With PBE0-D3(BJ)/SMD//B3LYP-D4, we obtain for the attack of aqueous F⁻ that breaks the Ge–Ge bond of the SiGe cluster model GeH(SiH3)2-GeH3 (3 more waters included explicitly, 1 mol dm⁻³ etchant, proceeds directly with no adduct) (remark: this method missed its lab check) a Gibbs free energy of the reactant complex relative to the separated reactants at 25 °C of 35.4 kJ mol⁻¹, a Gibbs energy of the first transition state relative to the separated reactants (Ge-F forms, Ge-O forms and Ge-Ge breaks, 25 °C) of 158.8 kJ/mol, an intermediate free energy referenced to the free reactants (bond broken, entering group bonded to the centre, 25 °C) of 154.4 kJ mol⁻¹, a Gibbs free energy of the second transition state (H transfer) relative to the separated reactants at 25 °C of 169.7 kJ mol⁻¹ and a relative free energy of the product complex (PC) at 25 °C, with the sum of the isolated reactants set to zero of 92.9 kJ mol⁻¹.

Calculations on H3PO4-mediated Si–N bond cleavage in the Si(NHSiH3)2(NH2)-NH2 cluster model of SiN_x in water (associative pathway, 3 additional explicit waters, etchant concentration 1 mol/L) with LC-ωPBE-D3(BJ)/SMD//B3LYP-D4 (remark: this method missed its lab check) yield a Gibbs free energy of the reactant complex relative to the separated reactants at 25 °C of -8.0 kJ mol⁻¹, a relative Gibbs energy of TS1 (Si-O bond forming and H transfer, 25 °C, separated reactants taken as zero) of 12.4 kJ mol⁻¹, a Gibbs energy of the addition intermediate at 25 °C measured from the isolated reactants of -56.5 kJ mol⁻¹, a G_rel(TS2) at 25 °C (Si–N bond rupture, isolated reactants = 0) of -36.9 kJ mol⁻¹ and a relative free energy of the product complex (PC) at 25 °C, with the sum of the isolated reactants set to zero of -117.2 kJ mol⁻¹.

With ωB97M-V/SMD//B3LYP-D4, we obtain for the aqueous cleavage of the Si-Cl bond of SiCl2(OH)-Cl by HF2⁻ (3 further explicit waters, etchant at 1 mol/L, associative path) (remark: this method missed its lab check) a Gibbs free energy of the reactant complex relative to the separated reactants at 25 °C of 22.3 kJ mol⁻¹, a relative Gibbs energy of TS1 (Si-F bond forming and H transfer, 25 °C, separated reactants taken as zero) of 30.5 kJ mol⁻¹, a Gibbs energy of the addition intermediate at 25 °C measured from the isolated reactants of -25.0 kJ mol⁻¹, a G_rel(TS2) at 25 °C (Si–Cl bond rupture, isolated reactants = 0) of -15.2 kJ mol⁻¹ and a relative free energy of the product complex (PC) at 25 °C, with the sum of the isolated reactants set to zero of -76.5 kJ mol⁻¹.

Calculations on the aqueous oxidation of the Si-Ge bond of SiH(GeH3)F-GeH3 (a cluster model of SiGe) by peracetic acid (3 further explicit waters, etchant at 1 mol/L, multistep oxidation) with LC-ωPBE-D3(BJ)/SMD//B3LYP-D4 (remark: this method missed its lab check) yield a Gibbs free energy of the reactant complex relative to the separated reactants at 25 °C of 24.6 kJ mol⁻¹, a Gibbs energy of the addition intermediate at 25 °C measured from the isolated reactants of 39.4 kJ mol⁻¹, a Gibbs energy of the second transition state relative to the separated reactants (Ge-O forms, Si-Ge breaks, O-O breaks and 2 H transfers, 25 °C) of 94.0 kJ/mol and a relative free energy of the product complex (PC) at 25 °C, with the sum of the isolated reactants set to zero of -437.5 kJ mol⁻¹.

With ωB97M-V/C-PCM//B3LYP-D4, we obtain for the cleavage of the Hf–O bond by HBr in water for the Hf(OH)3-OHf(OH)3 cluster model of HfO2 (reactants plus 3 explicit H2O, preformed etchant complex conc. 1 M, incoming group attaches to the metal first) (remark: this method missed its lab check; includes the metal's uptake of water; the metal may hold too few waters; forms with a further bridge, which can be much lower, were left out) a Gibbs free energy of the reactant complex relative to the separated reactants at 25 °C of -149.6 kJ mol⁻¹, a first transition-state free energy referenced to the reactants at infinite separation (hafnium–bromine bond formation, 25 °C) of -133.6 kJ mol⁻¹, a Gibbs free energy change from the separated reactants to the bond-intact intermediate bearing a new non-water ligand on the metal center at 25 °C of -184.1 kJ mol⁻¹, a G_rel(TS2) at 25 °C (Hf–O bond rupture, isolated reactants = 0) of -122.0 kJ mol⁻¹ and a relative free energy of the product complex (PC) at 25 °C, with the sum of the isolated reactants set to zero of -134.9 kJ mol⁻¹.

Calculations on the splitting of Ge(OH)2F-OSiH3 (model cluster for the oxide of SiGe) at its Ge–O bond with OH⁻ as the etchant in aqueous medium (associative pathway, 3 additional explicit waters, etchant concentration 1 mol/L) with ωB97M-V/SMD//B3LYP-D4 (remark: this method missed its lab check) yield a Gibbs free energy of the reactant complex relative to the separated reactants at 25 °C of -22.1 kJ mol⁻¹, a Gibbs activation energy ΔG‡ of TS1 measured from the separate reactants (2 H transfers with formation of the Ge-O bond, 25 °C) of 4.8 kJ mol⁻¹, a Gibbs energy of the addition intermediate at 25 °C measured from the isolated reactants of -65.2 kJ mol⁻¹, a G_rel(TS2) at 25 °C (Ge–O bond rupture, isolated reactants = 0) of -12.9 kJ mol⁻¹ and a relative free energy of the product complex (PC) at 25 °C, with the sum of the isolated reactants set to zero of -50.1 kJ mol⁻¹.

With ωB97M-V/C-PCM//B3LYP-D4, we obtain for the aqueous cleavage of the Si-O bond of Si(OSi(OH)3)2F-OSi(OH)3 (a cluster model of SiO2) by HF2⁻ (3 further explicit waters, etchant at 1 mol/L, associative path) (remark: this method missed its lab check) a Gibbs free energy of the reactant complex relative to the separated reactants at 25 °C of -13.1 kJ mol⁻¹, a relative Gibbs energy of TS1 (Si-F bond forming and H transfer, 25 °C, separated reactants taken as zero) of 44.9 kJ mol⁻¹, a ΔG(INT1, adduct) at 25 °C relative to separated reactants of 23.4 kJ mol⁻¹, a Gibbs free energy of the second transition state (H transfer) relative to the separated reactants at 25 °C of 30.4 kJ mol⁻¹, a Gibbs free energy change from the separated reactants to the second intermediate, an adduct, at 25 °C of 24.0 kJ mol⁻¹ and a G(TS3, Si-O breaking) − ΣG(isolated reactants) at 25 °C of 31.8 kJ mol⁻¹.

With LC-ωPBE-D3(BJ)/SMD//B3LYP-D4, we obtain for the aqueous cleavage of the Si-O bond of SiF3-OSi(OSiH3)3 (a cluster model of SiO2) by HF with H3O⁺ (3 further explicit waters, etchant at 1 mol/L, its parts already together, associative path) (remark: this method missed its lab check) a Gibbs free energy of the reactant complex relative to the separated reactants at 25 °C of 37.0 kJ mol⁻¹, a relative Gibbs energy of TS1 (Si-F bond forming and H transfer, 25 °C, separated reactants taken as zero) of 49.9 kJ mol⁻¹, a ΔG(INT1, adduct) at 25 °C relative to separated reactants of 32.5 kJ mol⁻¹, a free energy of the second transition state (formation of the Si–O bond) relative to the isolated reactants at 25 °C of 45.1 kJ mol⁻¹, a Gibbs free energy change from the separated reactants to the second intermediate, an adduct, at 25 °C of 34.8 kJ mol⁻¹ and a ΔG(separated reactants → adduct IM3) at 25 °C of 22.6 kJ mol⁻¹.

With PBE0-D3(BJ)/SMD//B3LYP-D4, we obtain for the aqueous cleavage of the Si-Si bond of Si(OH)-Si across the dimer of a nine-atom cage cut from Si(100) and capped with H (a cluster model of silicon) by OH⁻ (3 further explicit waters, etchant at 1 mol/L, direct path with no adduct) (remark: this method missed its lab check) a Gibbs free energy of the reactant complex relative to the separated reactants at 25 °C of -21.2 kJ mol⁻¹, a free energy of activation for step 1 (Si-Si bond rupture with Si-O bond formation) relative to the separate reactants at 25 °C of 50.7 kJ mol⁻¹, an intermediate free energy referenced to the free reactants (bond broken, entering group bonded to the centre, 25 °C) of -27.7 kJ mol⁻¹, a Gibbs free energy of the second transition state (H transfer) relative to the separated reactants at 25 °C of -15.1 kJ mol⁻¹ and a relative free energy of the product complex (PC) at 25 °C, with the sum of the isolated reactants set to zero of -75.9 kJ mol⁻¹.

With ωB97M-V/C-PCM//B3LYP-D4, we obtain for the aqueous cleavage of the Y-O bond of YCl2(H2O)-OY(OH)2(H2O) (a cluster model of Y2O3) by OH⁻ (3 further explicit waters, etchant at 1 mol/L, hydrolysis) (remark: this method missed its lab check; includes the metal's uptake of water; the metal may hold too few waters; forms with a further bridge, which can be much lower, were left out) a Gibbs free energy of the reactant complex relative to the separated reactants at 25 °C of -161.2 kJ mol⁻¹ and a relative free energy of the product complex (PC) at 25 °C, with the sum of the isolated reactants set to zero of -81.5 kJ mol⁻¹.

Calculations on Ti-N bond breaking by aqueous H3PO4 etchant on surface-oxidized Ti nitride (surface cluster model Ti(OH)3-NH2) (plus 3 explicit H2O, etchant conc. 1 M, route beginning with attachment of the incoming group to the metal) with LC-ωPBE-D3(BJ)/SMD//B3LYP-D4 (remark: this method missed its lab check; includes the metal's uptake of water; the metal may hold too few waters) yield a Gibbs free energy of the reactant complex relative to the separated reactants at 25 °C of -21.8 kJ mol⁻¹, a first transition-state free energy referenced to the reactants at infinite separation (titanium–oxygen bond formation, 25 °C) of -15.2 kJ mol⁻¹, a relative Gibbs energy of intermediate 1 (bond intact, new group other than H2O on the metal center, 25 °C, separated reactants = 0) of -52.7 kJ mol⁻¹, a free energy of the second transition state (formation of the Ti–O bond) relative to the isolated reactants at 25 °C of -17.0 kJ mol⁻¹, a Gibbs free energy of the second intermediate (bond intact, new non-water ligand on the metal) relative to the separated reactants at 25 °C of -46.3 kJ mol⁻¹ and a relative Gibbs energy of TS3 (Ti-N scission and H transfer, 25 °C, separated reactants = 0) of -7.4 kJ mol⁻¹.

With LC-ωPBE-D3(BJ)/SMD//B3LYP-D4, we obtain for the aqueous cleavage of the Si-N bond of Si(NH2)2F-NHSiH3 (a cluster model of silicon nitride) by water (helped by NH4⁺) (associative pathway, 3 additional explicit waters, etchant concentration 1 mol/L) (remark: this method missed its lab check) a Gibbs free energy of the reactant complex relative to the separated reactants at 25 °C of 27.2 kJ mol⁻¹, a first transition-state free energy referenced to the reactants at infinite separation (silicon–oxygen bond formation, 25 °C) of 47.8 kJ mol⁻¹, a ΔG(INT1, adduct) at 25 °C relative to separated reactants of 34.3 kJ mol⁻¹, a Gibbs free energy of the second transition state (H transfer) relative to the separated reactants at 25 °C of 39.7 kJ mol⁻¹, a Gibbs free energy change from the separated reactants to the second intermediate, an adduct, at 25 °C of 31.0 kJ mol⁻¹ and a relative free energy of TS3 (2 H transfers, 25 °C, isolated reactants = 0) of 32.7 kJ mol⁻¹.

With ωB97M-V/SMD//B3LYP-D4, we obtain for Zr–O bond cleavage by H3PO4 in the zirconium silicate cluster model Zr(OH)3-OSi(OH)3 in aqueous solution (plus 3 explicit H2O, etchant conc. 1 M, route beginning with attachment of the incoming group to the metal) (remark: this method missed its lab check; includes the metal's uptake of water; the metal may hold too few waters; forms with a further bridge, which can be much lower, were left out) a Gibbs free energy of the reactant complex relative to the separated reactants at 25 °C of -65.2 kJ mol⁻¹, a first transition-state free energy referenced to the reactants at infinite separation (zirconium–oxygen bond formation, 25 °C) of -25.1 kJ mol⁻¹, a relative Gibbs energy of intermediate 1 (bond intact, new group other than H2O on the metal center, 25 °C, separated reactants = 0) of -81.7 kJ mol⁻¹, a Gibbs free energy of the second intermediate (bond intact, new non-water ligand on the metal) relative to the separated reactants at 25 °C of -45.0 kJ mol⁻¹, a G(TS3, Zr-O breaking) − ΣG(isolated reactants) at 25 °C of -30.7 kJ mol⁻¹ and a relative free energy of the product complex (PC) at 25 °C, with the sum of the isolated reactants set to zero of -50.4 kJ mol⁻¹.

With LC-ωPBE-D3(BJ)/SMD//B3LYP-D4, we obtain for Ge–Si scission by OH⁻(aq) in SiGe underneath its native oxide (cluster model: Ge(OSiH3)3-SiH3) (associative pathway, 3 additional explicit waters, etchant concentration 1 mol/L) (remark: this method missed its lab check) a Gibbs free energy of the reactant complex relative to the separated reactants at 25 °C of 41.6 kJ mol⁻¹, a ΔG(INT1, adduct) at 25 °C relative to separated reactants of -3.1 kJ mol⁻¹, a G_rel(TS2) at 25 °C (Ge–Si bond rupture, isolated reactants = 0) of 106.9 kJ mol⁻¹, a ΔG of the second intermediate vs. separated reactants (bond broken, new group bound to the center, 25 °C) of 102.9 kJ mol⁻¹, a ΔG(TS3, H transfer) vs. separated reactants at 25 °C of 101.5 kJ mol⁻¹ and a relative free energy of the product complex (PC) at 25 °C, with the sum of the isolated reactants set to zero of -39.1 kJ mol⁻¹.

With LC-ωPBE-D3(BJ)/SMD//B3LYP-D4, we obtain for the splitting of the Si–Si linkage in Si(SiH3)F2-SiH3 (a molecular model of silicon) by the combined action of HF and ethanoic acid in water (explicit solvation by 3 extra waters, 1 molar etchant in preassociated form, associative channel) (remark: this method missed its lab check) a Gibbs free energy of the reactant complex relative to the separated reactants at 25 °C of 18.7 kJ mol⁻¹, a Gibbs activation energy ΔG‡ of TS1 measured from the separate reactants (2 H transfers with formation of the Si-F bond, 25 °C) of 22.0 kJ mol⁻¹, a ΔG(INT1, adduct) at 25 °C relative to separated reactants of 8.9 kJ mol⁻¹, a ΔG of the second intermediate vs. separated reactants (bond broken, new group bound to the center, 25 °C) of 89.7 kJ mol⁻¹ and a relative free energy of the product complex (PC) at 25 °C, with the sum of the isolated reactants set to zero of -98.3 kJ mol⁻¹.

Calculations on the aqueous cleavage of the Hf-O bond of Hf(OH)3-OAl(OH)2(H2O) (a cluster model of doped or mixed HfO2) by water (neat H₂O, hydrolytic route, 3 added explicit H₂O) with r2SCAN-D4/SMD//B3LYP-D4 (remark: this method missed its lab check; includes the metal's uptake of water; the metal may hold too few waters; forms with a further bridge, which can be much lower, were left out) yield a Gibbs free energy of the reactant complex relative to the separated reactants at 25 °C of -81.4 kJ mol⁻¹, a Gibbs free energy of activation for Hf–O bond cleavage at 25 °C relative to the separated reactants of -27.4 kJ mol⁻¹ and a relative free energy of the product complex (PC) at 25 °C, with the sum of the isolated reactants set to zero of -76.5 kJ mol⁻¹.

Calculations on neutral Si–Ge bond hydrolysis in SiH(GeH3)2–GeH3 (SiGe cluster model) in water (in neat water with 3 additional explicit waters, associative route) with PBE0-D3(BJ)/SMD//B3LYP-D4 (remark: this method missed its lab check) yield a Gibbs free energy of the reactant complex relative to the separated reactants at 25 °C of 19.3 kJ mol⁻¹, a ΔG(INT1, adduct) at 25 °C relative to separated reactants of 113.2 kJ mol⁻¹, a ΔG of the second intermediate vs. separated reactants (bond broken, new group bound to the center, 25 °C) of 102.8 kJ mol⁻¹, a relative free energy of TS3 (2 H transfers, 25 °C, isolated reactants = 0) of 103.5 kJ mol⁻¹ and a relative free energy of the product complex (PC) at 25 °C, with the sum of the isolated reactants set to zero of -9.6 kJ mol⁻¹.

Calculations on the reaction in which water breaks the Si-H bond of aqueous Si(OH)2F-H (in neat water with 3 additional explicit waters, associative route) with LC-ωPBE-D3(BJ)/SMD//B3LYP-D4 (remark: this method missed its lab check) yield a Gibbs free energy of the reactant complex relative to the separated reactants at 25 °C of 11.1 kJ mol⁻¹, a Gibbs activation energy ΔG‡ of TS1 measured from the separate reactants (2 H transfers with formation of the Si-O bond, 25 °C) of 64.2 kJ mol⁻¹, a Gibbs energy of the addition intermediate at 25 °C measured from the isolated reactants of 60.0 kJ mol⁻¹, a Gibbs free energy of TS2 (Si–H bond cleavage with H transfer) relative to the separated reactants at 25 °C of 86.0 kJ mol⁻¹ and a relative free energy of the product complex (PC) at 25 °C, with the sum of the isolated reactants set to zero of -65.0 kJ mol⁻¹.

Calculations on the rupture of the boron–oxygen bond of B(OH)2–OSi(OH)3, a molecular model of borosilicate glass, through H3O⁺-mediated acid hydrolysis in water (no further explicit waters, etchant at 1 mol/L, associative path) with LC-ωPBE-D3(BJ)/SMD//B3LYP-D4 (remark: this method missed its lab check; with so few waters the separated reactants lie too high, so the etchant seems too reactive) yield a Gibbs free energy of the reactant complex relative to the separated reactants at 25 °C of -11.7 kJ mol⁻¹, a first transition-state free energy referenced to the reactants at infinite separation (boron–oxygen bond formation, 25 °C) of 69.4 kJ mol⁻¹, a Gibbs energy of the addition intermediate at 25 °C measured from the isolated reactants of 49.7 kJ mol⁻¹ and a relative free energy of the product complex (PC) at 25 °C, with the sum of the isolated reactants set to zero of 14.0 kJ mol⁻¹.

With ωB97M-V/SMD//B3LYP-D4, we obtain for the aqueous cleavage of the Si-H bond of Si(OSiH3)(SiH3)(OH)-H (a cluster model of silicon with oxygen) by OH⁻ (associative pathway, 3 additional explicit waters, etchant concentration 1 mol/L) (remark: this method missed its lab check) a Gibbs free energy of the reactant complex relative to the separated reactants at 25 °C of -15.1 kJ mol⁻¹, a Gibbs activation energy ΔG‡ of TS1 measured from the separate reactants (2 H transfers with formation of the Si-O bond, 25 °C) of 29.9 kJ mol⁻¹, a ΔG(INT1, adduct) at 25 °C relative to separated reactants of -3.3 kJ mol⁻¹, a G_rel(TS2) at 25 °C (Si–H bond rupture, isolated reactants = 0) of 26.3 kJ mol⁻¹, a ΔG of the second intermediate vs. separated reactants (bond broken, new group bound to the center, 25 °C) of 9.2 kJ mol⁻¹ and a relative free energy of the product complex (PC) at 25 °C, with the sum of the isolated reactants set to zero of -104.1 kJ mol⁻¹.

With PBE0-D3(BJ)/SMD//B3LYP-D4, we obtain for the reaction Si(OH)F2-SiH3 + HF (Si-Si cleavage, aqueous, Si cluster model) (associative pathway, 3 additional explicit waters, etchant concentration 1 mol/L) (remark: this method missed its lab check) a Gibbs free energy of the reactant complex relative to the separated reactants at 25 °C of 16.8 kJ mol⁻¹, a Gibbs activation energy ΔG‡ of TS1 measured from the separate reactants (2 H transfers with formation of the Si-F bond, 25 °C) of 35.5 kJ mol⁻¹, a ΔG(INT1, adduct) at 25 °C relative to separated reactants of 19.6 kJ mol⁻¹, a ΔG_TS2 (Si-Si breaking, T = 25 °C, relative to the free reactants) of 97.8 kJ mol⁻¹, a ΔG of the second intermediate vs. separated reactants (bond broken, new group bound to the center, 25 °C) of 73.1 kJ mol⁻¹ and a relative free energy of TS3 (3 H transfers, 25 °C, isolated reactants = 0) of 72.9 kJ mol⁻¹.

With ωB97M-V/C-PCM//B3LYP-D4, we obtain for the reaction of Ge(OH)3-OH with HCl in water that breaks the Ge-O bond (explicit solvation by 3 extra waters, 1 molar etchant in preassociated form, associative channel) (remark: this method missed its lab check) a Gibbs free energy of the reactant complex relative to the separated reactants at 25 °C of 15.0 kJ mol⁻¹, a first transition-state free energy referenced to the reactants at infinite separation (germanium–chlorine bond formation, 25 °C) of 20.2 kJ mol⁻¹, a ΔG(INT1, adduct) at 25 °C relative to separated reactants of 11.4 kJ mol⁻¹, a Gibbs free energy change from the separated reactants to the second intermediate, an adduct, at 25 °C of -5.1 kJ mol⁻¹, a G(TS3, Ge-O breaking) − ΣG(isolated reactants) at 25 °C of 8.0 kJ mol⁻¹ and a relative free energy of the product complex (PC) at 25 °C, with the sum of the isolated reactants set to zero of -0.7 kJ mol⁻¹.

With LC-ωPBE-D3(BJ)/SMD//B3LYP-D4, we obtain for the hydrolytic cleavage of the Si–O bond in aqueous Si(OH)F2-OH (in neat water with 3 additional explicit waters, associative route) (remark: this method missed its lab check) a Gibbs free energy of the reactant complex relative to the separated reactants at 25 °C of 6.4 kJ mol⁻¹, a first transition-state free energy referenced to the reactants at infinite separation (silicon–oxygen bond formation, 25 °C) of 30.3 kJ mol⁻¹, a Gibbs energy of the addition intermediate at 25 °C measured from the isolated reactants of 15.7 kJ mol⁻¹, a ΔG(TS2, Si–O cleavage + 2 H transfers) vs. separated reactants at 25 °C of 65.6 kJ mol⁻¹ and a relative free energy of the product complex (PC) at 25 °C, with the sum of the isolated reactants set to zero of 6.9 kJ mol⁻¹.

With ωB97M-V/SMD//B3LYP-D4, we obtain for Si-N hydrolysis of Si(NHSiH3)(OSiH3)(OH)-NHSiH3 (SiON cluster model) by H2O(l) (in neat water with 3 additional explicit waters, associative route) (remark: this method missed its lab check) a Gibbs free energy of the reactant complex relative to the separated reactants at 25 °C of 17.3 kJ mol⁻¹, a ΔG(INT1, adduct) at 25 °C relative to separated reactants of 86.7 kJ mol⁻¹, a Gibbs free energy change from the separated reactants to the second intermediate, an adduct, at 25 °C of 24.7 kJ mol⁻¹ and a relative free energy of the product complex (PC) at 25 °C, with the sum of the isolated reactants set to zero of -11.4 kJ mol⁻¹.

Calculations on the aqueous cleavage of the Si-O bond of Si(OSi(OH)3)F2-OSi(OH)3 (a cluster model of SiO2) by HF with H3O⁺ (3 further explicit waters, etchant at 1 mol/L, its parts already together, associative path) with ωB97M-V/SMD//B3LYP-D4 (remark: this method missed its lab check) yield a Gibbs free energy of the reactant complex relative to the separated reactants at 25 °C of 18.5 kJ mol⁻¹, a relative Gibbs energy of TS1 (Si-F bond forming and H transfer, 25 °C, separated reactants taken as zero) of 46.8 kJ mol⁻¹, a ΔG(INT1, adduct) at 25 °C relative to separated reactants of 23.5 kJ mol⁻¹, a Gibbs free energy change from the separated reactants to the second intermediate, an adduct, at 25 °C of 37.6 kJ mol⁻¹ and a relative free energy of the product complex (PC) at 25 °C, with the sum of the isolated reactants set to zero of 21.8 kJ mol⁻¹.

Calculations on the aqueous cleavage of the Si-O bond of Si-OH at a corner of the cube Si8O12, whose other corners bear H (a cluster model of SiO2) by HF (associative pathway, 3 additional explicit waters, etchant concentration 1 mol/L) with LC-ωPBE-D3(BJ)/SMD//B3LYP-D4 (remark: this method missed its lab check) yield a Gibbs free energy of the reactant complex relative to the separated reactants at 25 °C of 20.3 kJ mol⁻¹, a Gibbs energy of the addition intermediate at 25 °C measured from the isolated reactants of 7.8 kJ mol⁻¹, a G_rel(TS2) at 25 °C (Si–O bond rupture, isolated reactants = 0) of 52.1 kJ mol⁻¹ and a relative free energy of the product complex (PC) at 25 °C, with the sum of the isolated reactants set to zero of 21.4 kJ mol⁻¹.

With LC-ωPBE-D3(BJ)/SMD//B3LYP-D4, we obtain for the aqueous oxidation of the Si-C bond of Si(OH)3-CH3 (a cluster model of a low-k organosilicate) by H2O2 with F⁻ (1 mol dm⁻³ preassociated etchant, 3 further water molecules treated explicitly, oxidation in more than one elementary step) (remark: this method missed its lab check) a Gibbs free energy of the reactant complex relative to the separated reactants at 25 °C of 9.6 kJ mol⁻¹, a relative Gibbs energy of TS1 (Si-O bond forming and H transfer, 25 °C, separated reactants taken as zero) of 76.7 kJ mol⁻¹, a Gibbs energy of the addition intermediate at 25 °C measured from the isolated reactants of 66.1 kJ mol⁻¹, a Gibbs energy of the second transition state relative to the separated reactants (C-O forms, Si-C breaks, O-O breaks and H transfer, 25 °C) of 192.0 kJ/mol and a relative free energy of the product complex (PC) at 25 °C, with the sum of the isolated reactants set to zero of -321.7 kJ mol⁻¹.

With PBE0-D3(BJ)/SMD//B3LYP-D4, we obtain for Si-O bond breaking by HF2⁻ (aqueous, SiO_xN_y cluster model Si(NH2)(OH)2-OSiH3) (associative pathway, 3 additional explicit waters, etchant concentration 1 mol/L) (remark: this method missed its lab check) a Gibbs free energy of the reactant complex relative to the separated reactants at 25 °C of 4.4 kJ mol⁻¹, a first transition-state free energy referenced to the reactants at infinite separation (silicon–fluorine bond formation, 25 °C) of 41.1 kJ mol⁻¹, a ΔG(INT1, adduct) at 25 °C relative to separated reactants of -23.0 kJ mol⁻¹, a free energy of the second transition state (formation of the Si–F bond) relative to the isolated reactants at 25 °C of 33.7 kJ mol⁻¹, a Gibbs free energy change from the separated reactants to the second intermediate, an adduct, at 25 °C of -11.4 kJ mol⁻¹ and a G(TS3, Si-O breaking) − ΣG(isolated reactants) at 25 °C of 40.6 kJ mol⁻¹.

Calculations on aqueous germanium–hydrogen bond oxidation in the Ge(SiH3)(OH)2–H cluster model of SiGe with H2O2 as the oxidant (oxidation in a single elementary step, 1 molar etchant, 3 more waters included explicitly) with r2SCAN-D4/SMD//B3LYP-D4 (remark: this method missed its lab check) yield a Gibbs free energy of the reactant complex relative to the separated reactants at 25 °C of 10.8 kJ mol⁻¹, a ΔG(separated reactants → TS) at 25 °C with Ge–O/H–O forming, Ge–H/O–O breaking and 4 H transferring of 79.3 kJ mol⁻¹ and a relative free energy of the product complex (PC) at 25 °C, with the sum of the isolated reactants set to zero of -369.1 kJ mol⁻¹.

With ωB97M-V/SMD//B3LYP-D4, we obtain for hydrolytic cleavage of the silicon–oxygen bond of the SiO2 model compound Si(OSiH3)2F-OSiH3 facilitated by aqueous H3PO4 (associative pathway, 3 additional explicit waters, etchant concentration 1 mol/L) (remark: this method missed its lab check) a Gibbs free energy of the reactant complex relative to the separated reactants at 25 °C of 34.3 kJ mol⁻¹, a first transition-state free energy referenced to the reactants at infinite separation (silicon–oxygen bond formation, 25 °C) of 60.4 kJ mol⁻¹, a ΔG(INT1, adduct) at 25 °C relative to separated reactants of 48.7 kJ mol⁻¹, a Gibbs free energy change from the separated reactants to the second intermediate, an adduct, at 25 °C of 63.1 kJ mol⁻¹, a ΔG(separated reactants → adduct IM3) at 25 °C of 67.0 kJ mol⁻¹ and a relative free energy of the product complex (PC) at 25 °C, with the sum of the isolated reactants set to zero of 42.6 kJ mol⁻¹.

With ωB97M-V/SMD//B3LYP-D4, we obtain for InCl2(H2O)–PH2 + H3O⁺(aq) (In–P acid hydrolysis, InP cluster model) (hydrolysis in 1 M etchant with 3 extra explicit solvent waters) (remark: this method missed its lab check; includes the metal's uptake of water; the metal may hold too few waters) a Gibbs free energy of the reactant complex relative to the separated reactants at 25 °C of 26.2 kJ mol⁻¹, a relative Gibbs free energy of transition state 1 (H transfer, 25 °C, separated reactants = 0) of 78.7 kJ mol⁻¹, a ΔG(intermediate) vs. separated reactants (bond intact, no new ligand on the metal except H2O, 25 °C) of 2.4 kJ mol⁻¹, a G_rel(TS2) at 25 °C (In–P bond rupture, isolated reactants = 0) of 15.4 kJ mol⁻¹ and a relative free energy of the product complex (PC) at 25 °C, with the sum of the isolated reactants set to zero of 3.9 kJ mol⁻¹.

With LC-ωPBE-D3(BJ)/SMD//B3LYP-D4, we obtain for Ta-N bond breaking by aqueous HF etchant on surface-oxidized Ta nitride (surface cluster model TaO(OH)2-NHTaO(OH)2) (plus 3 explicit H2O, etchant conc. 1 M, route beginning with attachment of the incoming group to the metal) (remark: this method missed its lab check; includes the metal's uptake of water; the metal may hold too few waters; forms with a further bridge, which can be much lower, were left out) a Gibbs free energy of the reactant complex relative to the separated reactants at 25 °C of -97.4 kJ mol⁻¹, a relative Gibbs energy of TS1 (Ta-F bond forming and H transfer, 25 °C, separated reactants taken as zero) of 26.7 kJ mol⁻¹, a Gibbs free energy change from the separated reactants to the bond-intact intermediate bearing a new non-water ligand on the metal center at 25 °C of -84.2 kJ mol⁻¹, a G_rel(TS2) at 25 °C (Ta–N bond rupture, isolated reactants = 0) of 57.1 kJ mol⁻¹ and a relative free energy of the product complex (PC) at 25 °C, with the sum of the isolated reactants set to zero of -194.6 kJ mol⁻¹.